{"compound": "non-crystalline SiO2 with 4.1 surface OH groups per square nanometer", "system": "trimethylaluminium adsorbed on a full inhibitor layer of (dimethylamino)trimethylsilane (bound by SiMe3(NMe2) + H* → SiC3H9* + C2H7N; 2.8 per nm²), in-plane cell area 1.45 nm², pressure of the gas 10 Pa", "method": "transition-state theory on rev-vdW-DF2//r²SCAN+rVV10", "remark": "not checked against measurements; one patch of a glass that a learned potential made; the slab has a lower form; with estimated vibrations", "log10(equilibrium coverage) of the molecularly adsorbed species at 250 °C, as a fraction of sites and with reactions neglected": -8.1}